Calculated properties

formula	symmetry	method	remark	Pugh's ductility index (B/G)	compressional wave velocity [km s⁻¹]	shear sound velocity [km s⁻¹]	average sound velocity [km s⁻¹]	θ$_{Debye}$ [K]	minimum lattice thermal conductivity [W m⁻¹ K⁻¹]
Ti$_{2}$Mo$_{2}$Ni	I4/mmm	r2SCAN	metallic, and in good metals electrons carry most of the heat	2.21	6.34	3.37	3.77	457	1.2